Calculated properties

At the PBEsol on HSE06 geometries level, substitutional Fe on the Ga site in gallium mononitride (charge 0, spin 5/2, about C3v symmetry, nucleus: Ga with 4 N at 1.95 to 1.96 Å, 5.18 Å from the atom with the most spin) shows a ⁶⁹Ga nuclear quadrupole coupling eQV_zz/h of 1.73 MHz and a local spin population from Voronoi analysis of 0.000 electrons.